We ran DFT-PBE on Ni2ZnAl (space group Fm-3m) and found that its rigidity modulus is 44 GPa and its modulus of elasticity is 120 GPa.

When monoclinic Pd2HgLi2O4 (space group #12) is calculated with DFT (r2SCAN), the rigidity modulus is 23 GPa and the modulus of elasticity is 64 GPa.

We ran DFT (r2SCAN) on NiAs-type titanium arsenide (space group #194) and found that its rigidity modulus is 73 GPa and its modulus of elasticity is 183 GPa.

When tetragonal sodium hydrogen fluoride (NaHF2) (space group #87) is calculated with DFT-PBE, the rigidity modulus is 4.2 GPa and the modulus of elasticity is 12 GPa.

We ran DFT (r2SCAN) on tetragonal PdHf2 (space group #139) and found that its rigidity modulus is 57 GPa and its modulus of elasticity is 152 GPa.

We ran DFT (r2SCAN) on orthorhombic FeTaB3 (space group #63) and found that its rigidity modulus is 213 GPa and its modulus of elasticity is 505 GPa.

When trigonal Cu2EuLiP2 (space group #164) is calculated with DFT (r2SCAN), the rigidity modulus is 53 GPa and the modulus of elasticity is 131 GPa.

When K2AuPSe4 (space group P21/m) is calculated with r2SCAN+rVV10, the rigidity modulus is 8.3 GPa and the modulus of elasticity is 21.8 GPa.

We ran DFT (r2SCAN) on tetragonal BeRh4TiSc2 (space group #123) (NM calculation) and found that its rigidity modulus is 68 GPa and its modulus of elasticity is 181 GPa.

When Ba2Ir3B2 (space group R-3m) (no spin) is calculated with DFT (r2SCAN), the rigidity modulus is 59 GPa and the modulus of elasticity is 153 GPa.

We ran DFT (r2SCAN) on barium monoferrite (BaFe2S4) (space group I4/m) and found that its rigidity modulus is 17 GPa and its modulus of elasticity is 42 GPa.

We ran r2SCAN+U on Ca3Fe2Si3O12 (space group Ia-3d) and found that its rigidity modulus is 88 GPa and its modulus of elasticity is 222 GPa. In experiments on it, the shear modulus is 90 GPa (andradite, garnet, single crystal, 298 K, 96 mol% andradite).